DFT results

| formula | space group | case | method | remark | result |
|---|---|---|---|---|---|
| WSnO$_5$ | Pmc2$_1$ | - | PBEsol | doubtful | directionally averaged hole effective mass (harmonic mean) 3.572 m_e |
| GeSi$_2$N$_4$ | Pm | -1% biaxial strain in the (100) plane | PBEsol | doubtful | directionally averaged hole effective mass (harmonic mean) 1.404 m_e; strain energy 3.214 meV per atom |
| SnHf$_2$SiO$_8$ | I$\bar{4}$m2 | - | mBJ | doubtful | directionally averaged hole effective mass (harmonic mean) 4.707 m_e |
| Mg$_3$F$_2$Br$_4$ | I4/mmm | +2.4% biaxial strain in the (001) plane | PBEsol | - | directionally averaged hole effective mass (harmonic mean) 1.373 m_e; strain energy 4.983 meV per atom; average in-plane stress (tensile positive) 1.318 GPa |
| Li4PCl | R-3m | - | PBEsol | doubtful | directionally averaged hole effective mass (harmonic mean) 0.472 m_e |
| Zr$_2$Pb$_3$O$_7$ | I4/mmm | at 3 GPa | PBE | - | directionally averaged hole effective mass (harmonic mean) 0.504 m_e |
| ZrMgO$_3$ | P4mm | - | LDA | doubtful: it relaxed to a cell whose proportions differ from the given one's by over 8% | directionally averaged hole effective mass (harmonic mean) 1.940 m_e |
| SnSi$_2$O$_6$ | C2 | - | AM05 | - | directionally averaged hole effective mass (harmonic mean) 2.931 m_e |
| AlScO$_3$ | R3c | +2% uniaxial strain along [1-100] | r²SCAN | - | directionally averaged hole effective mass (harmonic mean) 1.078 m_e; strain energy 3.633 meV per atom; σ (uniaxial, tension positive) 5.883 GPa |
| NbBiBa$_2$O$_6$ | I4/m | - | PBEsol | - | directionally averaged hole effective mass (harmonic mean) 0.394 m_e |
| CaBaAsI | Pmm2 | - | PBEsol+D3(BJ) | doubtful | directionally averaged hole effective mass (harmonic mean) 1.160 m_e |
| Al$_2$GaScN$_4$ | P4mm | - | PBE | - | directionally averaged hole effective mass (harmonic mean) 0.315 m_e; Voigt–Reuss–Hill shear modulus 157.8 GPa; Young's modulus E in the Hill approximation 379.7 GPa; elastic stiffness coefficient c$_{11}$ 457.7 GPa; elastic stiffness coefficient c$_{12}$ 31.19 GPa |
| SnSiO$_4$ | F$\bar{4}$3m | - | PBEsol+U | doubtful | directionally averaged hole effective mass (harmonic mean) 2.456 m_e |
| WMgCd$_2$O$_6$ | I4/m | - | LDA+U | - | directionally averaged hole effective mass (harmonic mean) 2.713 m_e |
| CaLiP | P$\bar{6}$2m | - | AM05 | - | directionally averaged hole effective mass (harmonic mean) 0.316 m_e; Voigt–Reuss–Hill shear modulus 42.74 GPa; Young's modulus E in the Hill approximation 100.5 GPa; elastic stiffness coefficient c$_{11}$ 95.02 GPa; elastic stiffness coefficient c$_{12}$ 22.44 GPa |
| Cd4HgS2Te3 | Cm | - | rSCAN | - | directionally averaged hole effective mass (harmonic mean) 0.158 m_e |